compound & space group & case & method & remark & ΔE$_f$ [eV atom⁻¹] \\
\hline
Bi$_4$Pt$_4$Ti$_3$ & I-42m & - & DFT (LDA) & doubtful: it includes the strain energy of another functional's geometry & -0.41 \\
Ag$_2$Co$_4$MoTi & P-4m2 & - & DFT-PBEsol & - & 0.19 \\
Ni$_4$Pd$_4$Si$_3$Ge & I4mm & - & optB88-vdW & doubtful: it includes the strain energy of another functional's geometry & -0.53 \\
CuRh$_2$Zr$_3$ & P4/mmm & - & DFT-r2SCAN & - & -0.59 \\
TiVS2 & P312 & - & r2SCAN-L & doubtful: it includes the strain energy of another functional's geometry & -1.24 \\
MoVTi$_2$Se$_8$ & Cm & - & rVV10 & - & -0.75 \\
GaIn$_2$Zn$_2$Ge & P-1 & P-1-type order, 67% pairs of dissimilar atoms & PET-OMAD-S (machine-learned potential) & - & 0.06 \\
Pb$_4$SiGe$_3$ & R3m & - & DFT-PBEsol & - & 0.33 \\
GaTlCa$_2$N$_2$ & P4mm & - & DFT-HSE06 & doubtful: it includes the strain energy of another functional's geometry & -0.53 \\
FeNiCu2 & P4mm & - & DFT-HSE06 & doubtful: it includes the strain energy of another functional's geometry & 0.02 \\
C$_{10}$H$_2$Br$_2$O$_2$S$_2$ & C2/c & - & r2SCAN+D3(BJ) & - & -0.09 \\
Hf$_3$Y$_4$Ge$_3$O$_{18}$ & Cm & - & r2SCAN+rVV10 & doubtful: it includes the strain energy of another functional's geometry & -3.20 \\